Computed values

When CdSrO₂ (Pnma, #62) (lattice parameters set to SrZnO₂ values) is calculated with r2SCAN meta-GGA, the softest optical mode frequency at q = 0 (negative if unstable) is 66.18 1/cm, the average ε∞ is 4.444 and the zero-frequency electronic refractive index (directional average) is 2.108.
When Si₄GeSn₃ (R3m, #160) is calculated with GFN1-xTB (tight binding), the average volume per atom is 26 Å³/atom.
We ran rev-vdW-DF2 on rock-salt LaSb and found that its DOS within ~0.4 eV of EF is 0.184 states/eV per atom.
When ZrSnSi₂O₇ (C2, #5) is calculated with DFT (PBEsol), the static εr is 28.
When AuTi₃ (I4/mmm, #139) (lattice parameters set to Ti₃Cu values) is calculated with HISS (remark: doubtful), the average Fermi velocity is 2.665 10⁵ m/s.
When alpha-Sn (ε_biax = +4.5% in the (001) plane, all other strains zero) is calculated with PET-MAD-S 1.6 (machine-learned potential), the strain energy is 34.16 meV per atom and the average in-plane stress (tensile positive) is 3.158 GPa.
When RhLiNa₂H₆ (P-3m1, #164) (ε_biax = +1.6% in the (0001) plane, all other strains zero) is calculated with r2SCAN meta-GGA, the softest optical mode frequency at q = 0 (negative if unstable) is 92.16 1/cm.
When Ag2LiSb (P63/mmc) is calculated with r2SCAN meta-GGA, the DOS within ~0.4 eV of EF is 0.069 states/eV per atom and the maximum zone-centre vibrational frequency of the computational cell is 357.4 1/cm.
We ran optB88-vdW on TiBaAsPS₈ (P3, #143) and found that its calculated band gap Eg is 0.7 eV.
When Cu2SnSiO6 (Pmm2) (+1.5% shear strain between [100] and [010]) is calculated with SCAN (remark: not the ground state), the largest on-site spin moment is 0.706 Bohr magnetons.
We ran r2SCAN meta-GGA on AlMo₂Ti (F-43m, #216) and found that its DOS within ~0.2 eV of EF is 1.029 states/eV per atom, its average Fermi velocity is 2.547 10⁵ m/s, its intraband plasma frequency ωp (isotropic average) is 3.676 eV and its direction-averaged ρλ is 12.39 10⁻¹⁶ Ω m².
We ran HSE06 hybrid DFT on Al₄Ru₅Ta (P4/mmm, #123) and found that its calculated band gap Eg is 0.0 eV.